{"compound": "zinc-blende GaAs", "space_group": "F4̄3m", "system": "N–vacancy complex (N_As–V_As), total magnetization (μB): 1 for q = 0, 0 for q = -1, metastable minimum for q = 0", "method": "HSE", "remark": "one charge is never the lowest (negative U); such energies were too low in their lab check", "vertical emission energy for radiative electron capture at charge state 0 [eV]": 0.09, "vertical photoionization energy for hole emission from charge state 0 [eV]": 1.26}